Crystal  Symmetry  Case  Method  Result
hcp Rh  P63/mmc, #194  -1% uniaxial strain along [0001]  GFN1-xTB (tight binding)  strain energy 0.624 meV per atom; uniaxial stress σ (positive in tension) -1.088 GPa
WSSe  P-3m1, #164  -1.2% biaxial strain in the (0001) plane  PET-OMat-S+D3(BJ) (machine-learned potential)  strain energy 4.307 meV per atom; mean biaxial stress (tension positive) -3.106 GPa
AlV3O6  R3  +2.4% uniaxial strain along [0001]  SevenNet-0 (machine-learned potential)  strain energy 2.882 meV per atom; uniaxial stress σ (positive in tension) 3.831 GPa
ordered Sn0.5Ge0.5Se  R-3m, #166  -1% biaxial strain in the (0001) plane  r²SCAN  strain energy 1.461 meV per atom; mean biaxial stress (tension positive) -0.959 GPa
Mg4SSeTe2  P-42m  -0.5% biaxial strain in the (001) plane  LDA  strain energy 0.179 meV per atom; mean biaxial stress (tension positive) -0.195 GPa
La2GaAl2As  Imm2  +2.4% biaxial strain in the (001) plane  PET-OMat-S (machine-learned potential)  strain energy 8.850 meV per atom; mean biaxial stress (tension positive) 2.427 GPa
ThPt2Si2  P4/nmm  -3% biaxial strain in the (001) plane, other dimensions held  CHGNet 0.3.0 (machine-learned potential)  strain energy 36.72 meV per atom; mean biaxial stress (tension positive) -11.35 GPa
zinc-blende InAs  F-43m  +0.75% uniaxial strain along [111]  GFN1-xTB (tight binding)  strain energy 0.241 meV per atom; uniaxial stress σ (positive in tension) 0.393 GPa
Fe3PtPdNi  Amm2, #38  +1.6% uniaxial strain along [100], other dimensions held  SevenNet-0 (machine-learned potential)  strain energy 2.148 meV per atom; uniaxial stress σ (positive in tension) 3.316 GPa
ordered In0.5Ga0.5As  P3m1, #156  -0.75% biaxial strain in the (11-20) plane  PBEsol  strain energy 1.107 meV per atom; mean biaxial stress (tension positive) -0.894 GPa
ordered PbS0.5Te0.5  Pmm2, #25  -1.5% biaxial strain in the (100) plane  MACE-MPA-0 (machine-learned potential)  strain energy 2.677 meV per atom; mean biaxial stress (tension positive) -0.902 GPa
Zn2HfSnO6  R3  +0.5% uniaxial strain along [11-20]  PBEsol  strain energy 0.173 meV per atom; uniaxial stress σ (positive in tension) 1.112 GPa